Calculated properties

## CsCr3O8 in P-3m1
r2SCAN meta-GGA results
volumetric mass density: 3.39 g/cm3
formation energy ΔEcp relative to the most competing phases: 9 meV/atom
cohesive energy Ec: 4.89 eV atom⁻¹

## NaS3 in C2/c
GGA-PBE results
volumetric mass density: 1.68 g/cm3
formation energy ΔEcp relative to the most competing phases: 24 meV/atom
cohesive energy Ec: 2.98 eV atom⁻¹